First-principles data

[HSE06 hybrid DFT] hexagonal La2O3 [P-3m1], N on O's site next to N on O's site, charge +3, spin 1/2, on the O site with 4 La at a mean 2.39 Å and the O site with 4 La at a mean 2.39 Å, about Ci symmetry, nucleus: La with 6 O at 2.34 to 2.64 Å and 1 N at 2.99 Å, 2.99 Å from the atom with the most spin, mean of 2 alike (remark: the isotropic part lacks core polarization): isotropic hyperfine constant a_iso of ¹³⁹La = -3.43 MHz, lanthanum-139 axial hyperfine parameter b (with A∥ = a + 2b) = -0.24 MHz